{"compound": "an O dangling bond (backed by two Al) near the interface of amorphous Al2O3 on monolayer WSe2", "system": "1.3 Å into the amorphous Al2O3 from interface 1, total charge 0, reaction: O-H → bare O + H on a nearby anion", "method": "HSE06+D3(BJ) + transition-state theory with a kT/h prefactor", "remark": "one path at one site in one model; may include a change elsewhere in the stack; not checked against measurements", "log₁₀ of the forward reaction rate (s⁻¹) including zero-point energy at 125 °C": 7.4, "log₁₀ of the forward reaction rate (s⁻¹) including zero-point energy at 400 °C": 9.9, "log10 of the ZPE-corrected reverse rate constant in s⁻¹ at 125 °C": 8.4, "log10 of the ZPE-corrected reverse rate constant in s⁻¹ at 400 °C": 10.5}
{"compound": "B diffusion along the Σ11 (332)[1-10] symmetric tilt grain boundary in bcc Mo", "method": "DFT-PBEsol", "remark": "the same calculation in r2SCAN missed its lab check", "total activation energy for diffusion along [1-10] [eV]": 2.21, "total activation energy for diffusion along [11-3] [eV]": 0.88, "change in diffusion activation energy from bulk to boundary (direction of lowest activation energy) [eV]": -0.35, "difference between grain-boundary and bulk activation energies plus segregation energy (lowest-barrier direction) [eV]": -2.69}